First-principles data

According to DFT-HSE06, K2O7U2 [#14] has a calculated energy gap of 3.61 eV. According to DFT-r2SCAN, AgAl2LaPd [#129] has an intraband plasma frequency of 4.42 eV, a Fermi-surface rms average of vF of 4.96 ×10⁵ m/s, a product of resistivity and mean free path of 13.4 ×10⁻¹⁶ Ω m², a minimum plasma frequency of 3.31 eV, a largest principal plasma frequency of 4.88 eV and a best-axis ρλ of 10.8 ×10⁻¹⁶ Ω m². According to DFT-r2SCAN, V5Ge3 [P63/mcm] has an intraband plasma frequency of 1.52 eV, a Fermi-surface rms average of vF of 1.33 ×10⁵ m/s, a product of resistivity and mean free path of 31.7 ×10⁻¹⁶ Ω m², a minimum plasma frequency of 1.47 eV, a largest principal plasma frequency of 1.61 eV and a best-axis ρλ of 28.8 ×10⁻¹⁶ Ω m². According to DFT-r2SCAN, BaRu2Si2 [#139] has a n(Ba 5p) per atom summed over filled states of 6.0, an occupied Ba 5p band center relative to the Fermi level of -13.27 eV, a n(Ru 4d) per atom summed over filled states of 7.7, an occupied Ru 4d band center relative to the Fermi level of -2.38 eV, a n(Si 3p) per atom summed over filled states of 2.8 and an occupied Si 3p band center relative to the Fermi level of -3.06 eV. According to DFT-r2SCAN, GaTe2Ti5 [#140] has a D(EF) with spin-orbit interaction of 0.85 per eV per atom. According to DFT-r2SCAN, Nb6PdSn [#65] has an unscreened Drude plasma energy of 3.96 eV, a lowest principal unscreened plasma frequency of 3.26 eV, an energy of the lowest-lying plasmon of 19.60 eV, a −ε1/ε2 at 633 nm of 0.06, a solar absorptance αs (opaque) of 37 % and a visible transmittance T_vis at a film thickness of 10 nm of 16 %. At the r2SCAN+rVV10 shifted to the HSE06 gap level, ClSeY [#59] shows a long-wavelength index of refraction of 2.17, an ion-clamped dielectric constant of 4.70, an optical constant n at 589 nm of 2.28, a birefringence in the long-wavelength limit of 0.236, a 589 nm birefringence of 0.311 and a reciprocal dispersive power of 14. At the r2SCAN+U+rVV10 level, Cl12Li4Mn3Tl [#1] shows a thallium electric field gradient (Vzz) of -10.7 ×10²¹ V/m² and a Tl quadrupolar asymmetry parameter ηQ of 0.10. At the r2SCAN+rVV10 level, Y3Te2S [I4/mmm] shows an occupied S 3p band center relative to the Fermi level of -5.53 eV. According to DFT-r2SCAN, ClHg2O [#15] has an electron DOS effective mass of 2.5 m0, an effective density of states for electrons at T = 300 K of 1e+20 per cm³, a ΔE to next CB of 0.14 eV, an effective mass of a hole (m*h) of 1.3 m0, a mh* (DOS) of 2.3 m0 and a 300 K effective density of valence-band states NV of 8.5e+19 per cm³. At the DFT-r2SCAN level, Rh6Sc5Zn [#71] shows a CIELAB lightness of 74, a CIELAB red-green coordinate a* of 5, a CIELAB b* of 14 and a chroma C* of 15. According to r2SCAN+U, BaCr2FeO8 [#12] has a single-crystal elastic constant C11 of 54.8 GPa, a single-crystal elastic constant C12 of 29.0 GPa, a single-crystal elastic constant C13 of 18.3 GPa, a single-crystal elastic constant C22 of 134 GPa, a single-crystal elastic constant C23 of 58.3 GPa and a single-crystal elastic constant C33 of 95.9 GPa.